DFT results

DFT-PBEsol gives La migration by the vacancy mechanism in cubic Sc2O3 (Ia-3) (path: the lowest for long-range travel, on Sc's site, paired with a vacancy of Sc, charge -3) (remark: a rival form or path lies close; not checked against measurements) a migration volume ΔVm = ∂Em/∂P of -3.7 Å^3, a strain derivative of the migration barrier for biaxial strain in the (001) plane (tensile positive), minimum over orientations of 11 meV/%, a strain derivative of the migration barrier for biaxial strain in the (001) plane (tensile positive), maximum over orientations of 94 meV/%, a smallest signed change in migration barrier per unit tensile strain over all orientations, uniaxial stress along [110] of -52 meV/% and a (∂Em/∂ε)_max over orientations, uniaxial stress along [110], tension positive of 64 meV/%. r2SCAN+rVV10//rev-vdW-DF2 predicts that MoCl5* + SiH3* → MoCl4* + SiH3Cl* on Mo/Si-terminated t-MoSi2(110) (remark: this method puts whole depositions too far uphill) has a reaction energy E_rxn, non-interacting separate adsorbates of -0.47 eV. DFT (r2SCAN) predicts that an O atom (bonded to 2 In and 1 Ga; 2.96 Å from the defect) at an O vacancy holding one H (charge -1; as H on metal; the missing O was bonded to 1 In and 2 Ga; nearest metals Ga at 1.3 Å, Ga at 2.0 Å, In at 2.2 Å, Ga at 3.5 Å and Ga at 3.6 Å) in indium gallium oxide (amorphous, 1 In per 5 Ga) (remark: not checked against measurements; a learned potential made the glass; metals trap two of the electrons, and in HSE06 such forms are almost never as stable as charge +1; without the cell's charged background, about 0.2 eV higher per unit of positive charge; with the core hole its sign may differ) has an initial-state O 1s core-level binding energy shift relative to the O average in the defect-free film of -0.53 eV and an initial-state contribution to the O 1s binding energy shift, referenced to the same atom with no defect present of -0.12 eV. rev-vdW-DF2 predicts that the reaction MoO2(acac)2(g) + 11 N2H4(g) → Mo(s) + 4 HCN(g) + 6 CO(g) + 18 NH3(g) (acac: acetylacetonate) (remark: this method missed its lab check, putting depositions too far uphill) has a reaction energy without zero-point or thermal corrections of -1.78 eV, a Gibbs reaction energy at 200 °C, all gases at 1 bar each of -14.88 eV, a Gibbs reaction energy at 300 °C, all gases at 1 bar each of -17.32 eV and a Gibbs reaction energy at 400 °C, all gases at 1 bar each of -19.75 eV.